Simulation summary

freestanding (100)-oriented ZrO2 thin film 8 cation layers thick, cut from the ferroelectric orthorhombic Pca2_1 phase, polar along c, each face carrying 2 × 2 F in place of 2 O per 26 Å² by HSE06 on r²SCAN+rVV10 geometries (remark: not checked against measurements; the k-mesh can miss a band edge) → bulk-referenced electron affinity (average of the two surfaces) 4.75 eV
freestanding (101)-oriented HfO2 thin film 7 cation layers thick, cut from the ferroelectric orthorhombic Pca2_1 phase, bulk P ∥ c, clean slab by r²SCAN+rVV10 (remark: not checked against measurements; it may have no barrier to the lower form; only metastable; the k-mesh can miss a band edge) → electron affinity (EA) based on the bulk conduction band edge, on the face with positive polarisation charge 0.71 eV, electron affinity (EA) based on the bulk conduction band edge, on the face with negative polarisation charge 3.01 eV
a free-standing (001) film of 2 cation layers cut from monoclinic (P21/c) Hf0.5Zr0.5O2, Hf and Zr in alternate planes, with 2 × (O replaced by 2 F) on each face per 27 Å² cell by one-shot HSE06 on r²SCAN+rVV10 orbitals and geometries (remark: not checked against measurements; the k-mesh can miss a band edge) → electron affinity E_ea of the termination with the higher vacuum energy, using the bulk conduction band edge 5.03 eV, EA (bulk band edge, lower-vacuum-level surface) 4.92 eV